rev-vdW-DF2 gives the cyclo[CH(O)CHCHCHCH] surface species on molybdenum (111) a net Bader charge on the adsorbate of -1.46 e, a work function change on adsorption (one adsorbate per 1.2 nm²) of -0.20 eV and a highest harmonic wavenumber of the adsorbate of 3034 cm-1.
rev-vdW-DF2 gives H2O adsorbed on Ru(10-15) precovered with 8.9 O per nm² (1.35 nm² cell) (remark: the layer rearranges into a higher form than its reference, and a lower one may exist; the search may have missed a lower arrangement of the layer) a net Bader charge on the adsorbate of 0.11 e, a work function change on adsorption of -0.13 eV and a highest harmonic wavenumber of the adsorbate of 3314 cm-1.
r2SCAN+rVV10 predicts that SiMe3Cl adsorbed on α-cristobalite SiO2(101) with 4.9 Si-CH3 per nm² (coverage 0.61 per nm², intact) has a net Bader charge on the adsorbate of 0.01 e and a vacuum level shift on adsorption of 0.00 eV.
rev-vdW-DF2 predicts that Rh(211) with adsorbed SiH<sub>2</sub>F (remark: a bond is so stretched that an adsorbate may be little more than its pieces; some starts fell apart, so it may be short-lived) has a net Bader charge on the adsorbate of 0.45 e, a work function change on adsorption (one adsorbate per 1.07 nm²) of 0.20 eV and a highest harmonic wavenumber of the adsorbate of 2125 cm-1.
rev-vdW-DF2 predicts that CF3C(O)2CHC(CF3)O adsorbed on Ir(211) has a net Bader charge on the adsorbate of -1.38 e, a work function change on adsorption (one adsorbate per 1.82 nm²) of 0.55 eV and a highest harmonic wavenumber of the adsorbate of 2999 cm-1.